Calculated properties

Rb2SiF2Cl4 (C2/m)
functional: DFT (r2SCAN)
mean Rb–neighbor distance (11 nearest neighbors): 3.403 Å